Simulation summary

| Crystal | Symmetry | Functional | Remark | Heat of formation [eV atom⁻¹] |
|---|---|---|---|---|
| Sn4Ru | Ccce | r2SCAN+rVV10 | doubtful: it includes the strain energy of another functional's geometry | -0.08 |